Calculated properties

## Y4GeSb2Te in P2/m
r²SCAN+rVV10 results
ε_1 at 633 nm: 7.5
imaginary part of the dielectric constant at a wavelength of 633 nm: 12

## BaSrGeSe4 in #11
r²SCAN+rVV10 results
CBM effective mass: 0.87 m0

## Y2Ni3Si in P63/mmc
DFT-r2SCAN results
bulk modulus K: 126 GPa

## Y2CO in R-3m
DFT-HSE06 results
computed E_g^dir: 0.61 eV
computed band gap in the presence of spin-orbit coupling: 0.36 eV
computed minimum direct band gap with spin-orbit coupling: 0.61 eV

## C6H34B20N2O2 in #2
DFT-HSE06 results
computed energy band gap: 3.9 eV

## Pb2Mn3(HPO4)2(PO4)2 in #14
r²SCAN+U results
computed energy band gap: 3.8 eV

## U2Re2C3 in #12
DFT-r2SCAN results
ΔH_f: -0.2 eV/atom

## Li3RuO4 in #13
DFT-r2SCAN results
magnetic moment per atom: 0.0 Bohr magnetons per atom

## TeSe3O in #1
DFT-HSE06 results
computed E_g^dir: 2.11 eV
computed band gap in the presence of spin-orbit coupling: 1.71 eV
computed minimum direct band gap with spin-orbit coupling: 1.99 eV

## K4Na2TeO6 in P21/c
DFT-r2SCAN results
m_e* (DOS): 0.46 m0
effective conduction band density of states (300 K): 7.8e+18 per cm³
E_CB2 − E_CB1: 1.36 eV
hole eff. mass: 14 m0
hole density-of-states effective mass: 12 m0
VB effective density of states at 300 K: 1e+21 per cm³

## SrCaZn2Bi4 in #107
r²SCAN+rVV10 results
ΔH_f: -0.5 eV/atom

## FeRh4Zn2Ge in #123
DFT-r2SCAN results
σ_abs/V for a small spherical nanoparticle in water at λ = 400–700 nm: 11 μm²/μm³
σ_abs/V for a small spherical nanoparticle in water at λ = 700–1350 nm: 4.7 μm²/μm³

## K3AlS3 in C2/m
r²SCAN+rVV10 results
mean Bader basin volume V_Bader of K: 22.3 Å^3
mean Bader basin volume V_Bader of Al: 5.2 Å^3
mean Bader basin volume V_Bader of S: 40.2 Å^3

## Co2Ni in #62
DFT-r2SCAN results
magnetisation μ_0M: 1.59 T
Fermi-level spin polarization: -68 %

## Ca2IrZnN in #123
DFT-r2SCAN results
interband ε_2 at 0.5 eV: 55
interband ε_2 at 0.75 eV: 48
interband ε_2 at 1 eV: 26
interband ε_2 at 1.25 eV: 23
interband ε_2 at 1.5 eV: 19
interband ε_2 at 2 eV: 11

## Hf4BTe5 in C2/m
r²SCAN+rVV10 results
density of states at the Fermi level with spin-orbit coupling: 0.31 per eV per atom